## PbSiC2 in Amm2
WC results
density of states within about 0.4 eV of the Fermi level: 0.238 states/eV per atom

## Pd₅Ag₂Au₂Sn₃ in Imm2
HSE06 hybrid DFT results
density of states within about 0.4 eV of the Fermi level: 0.302 states/eV per atom

## HfZrTi₃N₅ in R3m, substitutional carbon impurity at the nitrogen site (site 3 of 5), dopant: C, 20%
r2SCAN meta-GGA results
density of states within about 0.4 eV of the Fermi level: 0.347 states/eV per atom

## BaPt₄In in F4̄3m, substitutional europium impurity at the barium site, substitution level 1/4
mBEEF results
density of states within about 0.4 eV of the Fermi level: 0.604 states/eV per atom
spin polarisation near the Fermi level: 41.83 %
net spin moment of the cell: 6.588 μB
largest spin moment on one atom: 6.554 μB

## UFe5Si3 in P4/mmm, neutral Fe vacancy (14-fold site), 36-atom cell
DFT (PBEsol) results
remark: doubtful
density of states within about 0.4 eV of the Fermi level: 1.096 states/eV per atom
spin polarisation near the Fermi level: -30.62 %
net spin moment of the cell: 7.24 μB
largest spin moment on one atom: 2.207 μB

## Y₈PTe₄Se₃ in R3̄m, neutral tellurium on the yttrium site (next to 3 Se and 3 Te), calculated in a cell of 32 atoms
DFT-LDA results
density of states within about 0.4 eV of the Fermi level: 0.362 states/eV per atom

## Hf7TiIr4 in Cm, far pair
BEEF-vdW results
density of states within about 0.4 eV of the Fermi level: 0.718 states/eV per atom

## Y4P3Se in I4/mmm
r2SCAN meta-GGA results
density of states within about 0.4 eV of the Fermi level: 0.220 states/eV per atom